First-principles data

- Ti(N(CH3)2)Cl adsorbed on Al-terminated γ-TiAl(110): rev-vdW-DF2 d_min(Ti_ads-Ti_surf) 2.61 Å, smallest bond length between Ti of the adsorbate and Al of the surface 2.77 Å, smallest bond length between N of the adsorbate and Al of the surface 2.00 Å, smallest bond length between Cl of the adsorbate and Al of the surface 2.59 Å, d_Ti–N of the adsorbed species 2.09 Å, d_C–N of the adsorbed species 1.48 Å
- Ti(CH3)2 on Al-terminated Al3Ti(110): rev-vdW-DF2 d_min(Ti_ads-Ti_surf) 2.57 Å, smallest bond length between Ti of the adsorbate and Al of the surface 2.74 Å, smallest bond length between C of the adsorbate and Al of the surface 2.21 Å, d_Ti–C of the adsorbed species 2.18 Å, maximum C-H bond length within the adsorbate 1.12 Å
- TiCl3 adspecies on the Si termination of C54 TiSi2(111): rev-vdW-DF2 d_min(Ti_ads-Ti_surf) 2.83 Å, smallest bond length between Ti of the adsorbate and Si of the surface 2.96 Å, maximum Ti-Cl bond length within the adsorbate 2.24 Å
- Ti(CH3CH(CH3)O)3 adsorbed on Si/Ti-terminated Ti5Si3(0001): rev-vdW-DF2 (remark: the program warned about an electronic state) d_min(Ti_ads-Ti_surf) 2.65 Å, smallest bond length between Ti of the adsorbate and Si of the surface 2.85 Å, smallest bond length between O of the adsorbate and Ti of the surface 2.06 Å, carbon–carbon bond length in the adsorbate 1.52 Å, d_Ti–O of the adsorbed species 1.99 Å, d_C–O of the adsorbed species 1.46 Å